DFT results

4H-silicon carbide, B atom occupying a C lattice site neighboring a Be atom occupying a Si lattice site, 4H polytype, charge -2, spin 1/2, on the hexagonal site of Si and the quasi-cubic site of C, about Cs symmetry, nucleus: C with 4 Si at 1.87 to 1.91 Å, 3.07 Å from the atom with the most spin, mean of 2 alike by DD-PBE0 on HSE06 geometries -> isotropic ¹³C hyperfine coupling constant 15.3 MHz, b(¹³C) (where A∥ = a + 2b) 3.99 MHz, Voronoi atomic spin population ρ 0.037 electrons
cubic diamond (carbon), nitrogen-vacancy (NV) center, charge 0, spin 1/2, about Cs symmetry, nucleus: C with 4 C at 1.53 to 1.55 Å, 2.42 Å from the atom with the most spin, mean of 2 alike, the higher in isotropic coupling's size of 2 such by PBEsol on HSE06 geometries (remark: may be spin-contaminated) -> isotropic ¹³C hyperfine coupling constant 26.9 MHz, b(¹³C) (where A∥ = a + 2b) 4.15 MHz, Voronoi atomic spin population ρ 0.033 electrons